Computed values

aqueous-phase deprotonation reaction [Ni(NH<sub>3</sub>)<sub>2</sub>(H<sub>2</sub>O)<sub>4</sub>]²⁺ → [Ni(NH<sub>3</sub>)<sub>2</sub>(OH)(H<sub>2</sub>O)<sub>3</sub>]⁺ + H⁺ by LC-ωPBE-D3(BJ)/SMD//B3LYP-D4 with no outer waters and a literature proton hydration energy (remark: the same calculation in ωB97M-V/SMD missed its lab check; the method's mean absolute error on like measurements is 4.1 log units) => pK_a at 25 °C 14.5
the aqueous equilibrium [Si(C3H3O4)(OH)3] ⇌ [Si(C3H2O4)(OH)3]⁻ + H⁺, ligand, in any protonation state: malonate by PBE0-D3(BJ)/SMD//B3LYP-D4 with no outer waters and a literature proton hydration energy (remark: the same calculation in ωB97M-V/SMD missed its lab check; the method's mean absolute error on like measurements is 4.1 log units) => pK_a at 25 °C 4.0
H⁺ release from [Ru(H<sub>2</sub>O)<sub>6</sub>]³⁺ to form [Ru(OH)(H<sub>2</sub>O)<sub>5</sub>]²⁺ in aqueous solution by ωB97M-V/SMD//B3LYP-D4 with 12 explicit outer waters (remark: this method missed its lab check; the method's mean absolute error on like measurements is 1.6 log units) => pK_a at 25 °C -0.3, standard Gibbs energy of reaction (Δ<sub>r</sub>G°) at 25 °C -1.8 kJ mol⁻¹
aqueous-phase conversion of [TeO<sub>2</sub>(OH)]⁻ to [TeO<sub>2</sub>(OH)<sub>2</sub>]²⁻ that consumes H<sub>2</sub>O and liberates H⁺ by LC-ωPBE-D3(BJ)/SMD//B3LYP-D4 with no outer waters and a literature proton hydration energy (remark: the same calculation in ωB97M-V/SMD missed its lab check; the method's mean absolute error on like measurements is 4.1 log units) => pK_a at 25 °C 22.1
aqueous-phase deprotonation reaction [Co(C<sub>3</sub>H<sub>4</sub>N<sub>2</sub>)(H<sub>2</sub>O)<sub>5</sub>]²⁺ → [Co(C<sub>3</sub>H<sub>4</sub>N<sub>2</sub>)(OH)(H<sub>2</sub>O)<sub>4</sub>]⁺ + H⁺, ligand, in any protonation state: pyrazole by PBE0-D3(BJ)/SMD//B3LYP-D4 with 12 explicit outer waters (remark: the same calculation in ωB97M-V/SMD missed its lab check; the method's mean absolute error on like measurements is 2.2 log units) => pK_a at 25 °C 6.9
H⁺ release from aqueous [CuO(H2O)4]⁺ with elimination of H2O to form dissolved [Cu(OH)3(H2O)] by PBE0-D3(BJ)/SMD//B3LYP-D4 with 12 explicit outer waters (remark: the same calculation in ωB97M-V/SMD missed its lab check; the method's mean absolute error on like measurements is 2.2 log units) => pK_a at 25 °C 3.1
acid ionization C<sub>7</sub>H<sub>7</sub>N<sub>2</sub>⁺(aq) ⇌ H⁺(aq) + C<sub>7</sub>H<sub>6</sub>N<sub>2</sub>(aq), ligand, in any protonation state: benzimidazole by PBE0-D3(BJ)/SMD//B3LYP-D4 with 12 explicit outer waters (remark: the method's mean absolute error on like measurements is 1.6 log units) => pK_a at 25 °C 4.1
the aqueous equilibrium [Ru(CH3N5)(OH)(H2O)4]²⁺ ⇌ [Ru(CH3N5)(OH)2(H2O)3]⁺ + H⁺, ligand, in any protonation state: 5-aminotetrazolate by r2SCAN-D4/SMD//B3LYP-D4 with 12 explicit outer waters (remark: the same calculation in ωB97M-V/SMD missed its lab check; the method's mean absolute error on like measurements is 2.6 log units) => pK_a at 25 °C 1.3
the aqueous equilibrium [Ru(OH)(H2O)5]²⁺ ⇌ [Ru(OH)2(H2O)4]⁺ + H⁺ by ωB97M-V/SMD//B3LYP-D4 with no outer waters and a literature proton hydration energy (remark: this method missed its lab check; the method's mean absolute error on like measurements is 4.1 log units) => pK_a at 25 °C -1.4, standard Gibbs energy of reaction (Δ<sub>r</sub>G°) at 25 °C -7.9 kJ mol⁻¹
aqueous equilibrium H2P2O7²⁻ ⇌ HP2O7³⁻ + H⁺, ligand, in any protonation state: pyrophosphate by LC-ωPBE-D3(BJ)/SMD//B3LYP-D4 with no outer waters and a literature proton hydration energy (remark: the same calculation in ωB97M-V/SMD missed its lab check; the method's mean absolute error on like measurements is 3.8 log units) => pK_a at 25 °C 12.5
reaction [NbOF<sub>3</sub>(H<sub>2</sub>O)<sub>2</sub>](aq) ⇌ [NbOF<sub>3</sub>(OH)(H<sub>2</sub>O)]⁻(aq) + H⁺(aq) by r2SCAN-D4/SMD//B3LYP-D4 with 12 explicit outer waters (remark: the same calculation in ωB97M-V/SMD missed its lab check; the method's mean absolute error on like measurements is 2.6 log units) => pK_a at 25 °C 1.5
reaction [WO<sub>2</sub>F<sub>2</sub>(H<sub>2</sub>O)<sub>2</sub>](aq) ⇌ [WO<sub>2</sub>F<sub>2</sub>(OH)(H<sub>2</sub>O)]⁻(aq) + H⁺(aq) by LC-ωPBE-D3(BJ)/SMD//B3LYP-D4 with no outer waters and a literature proton hydration energy (remark: the same calculation in ωB97M-V/SMD missed its lab check; the method's mean absolute error on like measurements is 4.1 log units) => pK_a at 25 °C 0.5